First-principles data

| formula | space group | system | method | remark | result | expt. |
|---|---|---|---|---|---|---|
| Ba2O6SrTe | R-3 | point defect Li_Sr | r²SCAN with HSE06 band edges | - | emission linewidth at 300 K for electron capture by the 0 charge state 0.72 eV | - |
| CaO2Sr | I41/amd | point defect V_O | DD-RSH-CAM | further charges may be stable | (+2/+1) thermodynamic transition level above the valence band edge 3.31 eV; (+2/+1) thermodynamic transition level below the conduction band edge 3.37 eV; (+1/0) thermodynamic transition level above the valence band edge 4.94 eV; (+1/0) thermodynamic transition level below the conduction band edge 1.74 eV | - |
| alpha-cristobalite SiO2 | P41212 | (001) surface, ending in O over Si, from the bulk band edges | r2SCAN | - | E_vac − E_CBM 3.9 eV | SiO2 (amorphous): electron affinity = 0.9 eV (300 K, approximate) |
| O2SSeSr2Zn2 | P3m1 | point defect N_S | DD-RSH-CAM | further charges may be stable | (0/−1) thermodynamic transition level above the valence band edge 1.63 eV; (0/−1) thermodynamic transition level below the conduction band edge 2.37 eV | - |